{"formula": "RhLa2Ge3", "sg": "P6/mmm", "case": "(10-11) face", "xc": "DFT (r2SCAN)", "specific surface energy [J m⁻²]": 1.18}
{"formula": "HfGa5La3O14", "sg": "P321", "xc": "r2SCAN (on a learned potential's structures, which DFT didn't relax again where its forces were small, with any size correction from that potential's own relaxations)", "migration energy Em for 3D diffusion of H_i [eV]": 0.579}
{"formula": "TiHg7Cs8H8F48", "sg": "Cm", "xc": "DFT (r2SCAN)", "magnetic moment per atom [μB/atom]": 0.00}
{"formula": "BiLuO4", "sg": "P4/nbm", "case": "I_i", "xc": "r2SCAN, against HSE06's band edges", "deepest defect level measured from the nearest band edge [eV]": 0.53}